Computed values

[DFT-PBEsol] CdK₂Cs₂AsP (space group No. 166), R3̄m ordering, 0% unlike pairs: E_f = -0.4 eV per atom
[SCAN] NiPd₂SiGe₂ (space group No. 115): calculated band gap Eg = 0.0 eV
[DFT-r2SCAN] In₂Pd₅ (space group No. 66): calculated band gap Eg = 0.0 eV
[DFT-HSE06] CuMo8 (space group I4/mmm): calculated band gap Eg = 0.0 eV
[DFT-r2SCAN] CoCaSb₂ (space group No. 129) (remark: doubtful): M_orb for the most magnetic atomic species = 0.048 Bohr magnetons
[r2SCAN+rVV10] brucite-type H₂FeO₂: net magnetization = 0.8 μ_B/atom
[DFT-r2SCAN] Ta4CO2N (space group P4/mmm): E_f = -1.1 eV per atom
[DFT-PBEsol] W₃Ta₅ (space group No. 155), ε_[0001] = +2%, uniaxial: electronic DOS in a window of about ±0.2 eV centered on the Fermi energy = 1.090 states/eV per atom, energy relative to the unstrained structure = 2.556 meV atom⁻¹, uniaxial stress σ (positive in tension) = 2.405 GPa
[DFT-r2SCAN] CaAg₂SiS₄ (space group No. 31): calculated direct band gap = 2.551 eV
[DFT-r2SCAN] MnPd11 (space group Immm), +1.6% biaxial strain in the (001) plane, other dimensions held (remark: not the ground state): electronic DOS in a window of about ±0.4 eV centered on the Fermi energy = 1.125 states/eV per atom, spin polarization near the Fermi level = -23.65 %, max. atomic spin moment ms = 4.267 Bohr magnetons
[DFT-HSE06] AlAgMgSe₃ (space group No. 8), ε = -3% along [010], all other strain components zero: electron effective mass = 0.18 mₑ
[DFT-PBEsol] spinel Ga₂ZnO₄, ε_[001] = +0.8%, uniaxial: electron effective mass = 0.24 mₑ
[optB88-vdW] V₂OH₂F₂ (space group No. 15), under +2.4% shear between [010] and [001]: max. atomic spin moment ms = 1.877 Bohr magnetons
[MACE-MPA-0 (machine-learned potential)] Cu₄FeS₅ (space group No. 82): E_f = -0.3 eV per atom
[PET-MAD-S 1.6 (machine-learned potential)] Mg2Zn4SSe5 (space group Cm): bulk elastic modulus = 58 GPa
[DFT-HSE06] Ag₂Mn₃Ir (space group No. 6), -3% equibiaxial strain in (001), other strain components zero (remark: doubtful): energy relative to the unstrained structure = 22.95 meV atom⁻¹, half-trace of the in-plane stress tensor (compression negative) = -8.103 GPa
[DFT-r2SCAN] Al6Si5 (space group R-3c), at 15 GPa: average volume per atom = 17 Å^3/atom
[evGW0@r2SCAN] Pb5ZnS3Te3 (space group P3m1): calculated band gap Eg = 1.0 eV
[DFT-HSE06] LaSrF₅ (space group No. 123): calculated direct band gap = 7.650 eV
[rev-vdW-DF2] Sc₂CdS₄ (space group No. 166): average volume per atom = 21 Å^3/atom
[DFT-r2SCAN] MgCd₅S₃Se₃ (space group No. 156): hole eff. mass (directional harmonic avg.) = 0.386 mₑ
[SOGGA11] Cr₇Si (space group No. 139) (remark: doubtful: it includes the strain energy of another functional's geometry): E_f = 0.0 eV per atom
[evGW0@r2SCAN] Li4Sr4Bi3Sb (space group I4mm), -0.75% uniaxial strain along [100]: calculated direct band gap = 1.386 eV
[DFT-HSE06] Mn₂Mg₂S₃Se (space group No. 12): max. atomic spin moment ms = 4.432 Bohr magnetons
[MS-B86bl] Li₇Pt (space group No. 225), ε_biax = +3% in the (001) plane: average volume per atom = 16 Å^3/atom
[DFT-r2SCAN] SnHg₃Se₃Te (space group No. 38): crystallographic density Dx = 8.829 g/cm^3, a = 4.179 Å, lattice constant b = 11.66 Å, c = 8.374 Å, average nearest-neighbor distance at the 6-coordinate Hg site = 2.955 Å
[SevenNet-l3i5 (machine-learned potential)] Zn₂Be₂MgS₅ (space group No. 160), ε_biax = -2% in the (101̄0) plane: energy relative to the unstrained structure = 6.400 meV atom⁻¹, half-trace of the in-plane stress tensor (compression negative) = -2.813 GPa
[DFT-PBEsol] TaHfGe (space group No. 129), at p = 2.5 GPa: electronic DOS in a window of about ±0.2 eV centered on the Fermi energy = 0.349 states/eV per atom
[DFT-r2SCAN] Co₄Mn₂SiGe (space group No. 123), ε_biax = -2% in the (001) plane: strain perpendicular to the (001) plane = 2.297 %
[MEAM (force field)] Fe₄Mn (space group No. 12), ε_biax = +3.6% in the (001) plane: average volume per atom = 12 Å^3/atom
[MACE-MPA-0 (machine-learned potential)] Ni8As2P (space group C2/m): average volume per atom = 12 Å^3/atom
[DFT-PBEsol] AuPt₂Sr₆ (space group No. 162), ε_biax = -2.4% in the (0001) plane: energy relative to the unstrained structure = 6.395 meV atom⁻¹, half-trace of the in-plane stress tensor (compression negative) = -1.171 GPa